DFT results

PtRhW in Imm2 | r²SCAN with the coupling to phonons | γ (r2SCAN): 5.27 mJ/(mol K²)
Be2TeSe in Pna21 | Boltzmann equation in r²SCAN | wave-like tunneling fraction of the lattice thermal conductivity at room temperature from the Boltzmann transport equation with r2SCAN: 0.00 % | lattice thermal conductivity anisotropy ratio κ_max/κ_min at room temperature (BTE, r2SCAN): 1.13 | minimum principal component of κph(300 K) from the BTE at the r²SCAN level: 32.77 W m⁻¹ K⁻¹ | mean fractional phonon linewidth at room temperature from r²SCAN Boltzmann transport calculations: 0.30 % | orientationally averaged κ_lat at room temperature from r2SCAN: 34.4 W m⁻¹ K⁻¹
CuBa2TeO6 in P-1 | r²SCAN+U | bulk modulus: 97 GPa
RuVTi3 in R3m | r²SCAN | formation energy per atom: -0.3 eV per atom